{"compound": "transition state of the gas-phase reaction Hf(CH3O)3Cp + SiF(OH)(OSiH3)2 → Hf(OSiF(OSiH3)2)(CH3O)3 + CpH", "system": "singlet path; second reactant: a molecular model of a silanol beside a fluoride; surface modeled: silica", "method": "ωB97X-D3(BJ)", "magnitude of the imaginary frequency [cm-1]": 1240, "total Hirshfeld charge on the first reactant's atoms [e]": 0.09}